DFT results

Q: What does HSE06 ΔSCF on r2SCAN+rVV10 geometries give for a Sn atom (in C2H8NOSn; bonded to O and N, and to 3 O of the surface) of the adsorbed product of the step (O)2Sn(NMe2)2* + H2O → (O)2Sn(NMe2)(OH)* + HNMe2 (earlier: Sn(NMe2)4 binds at O-H and loses NMe2 as HNMe2, then the grafted group loses NMe2 as HNMe2 to another O-H) on hydroxylated rutile SnO2(110), 4.7 OH_t and 4.7 OH_b per nm² (coverage 0.78 per nm²) (remark: not checked against measurements; one NMe2 had taken a further hydrogen beforehand, which the equation doesn't show; the product may have lower forms)?
A: The ΔEB(Sn 3d5/2) relative to Sn bonded to 4 N in gas-phase TDMASn is 1.14 eV.